K₂S in Fm3̄m, No. 225 / HSEsol / calculated E_g (direct) 3.566 eV
Na₂PtI₆ in R3̄, No. 148 / rVV10 / enthalpy of formation -1.0 eV per atom
BaSrPdAg in Amm2, No. 38, -2% equibiaxial strain in (001) / r²SCAN+SOC / DOS within ~0.2 eV of E_F 0.477 states/eV per atom / average v_F 5.339 10⁵ m/s / elastic strain energy 4.268 meV per atom / average of the two in-plane principal stresses (tension taken as positive) -1.110 GPa
TaNbMoAl in P4mm, No. 99 / HSE / mean atomic volume 17 Å3/atom
hexagonal FeGe in P6/mmm, -3% biaxial strain in the (10-10) plane / GGA-PBEsol / lowest q = 0 optical phonon frequency ν_opt (minus sign if imaginary) 123.7 1/cm
Ga₃Al₃Sb₄As₂ in P3m1, No. 156 / WC / enthalpy of formation -0.2 eV per atom
Co₄GaSn₃ in Pmmm, No. 47 / r²SCAN / mean atomic volume 14 Å3/atom
NbCu₂Pt in P4/mmm, No. 123 / AM05 / calculated bandgap 0.0 eV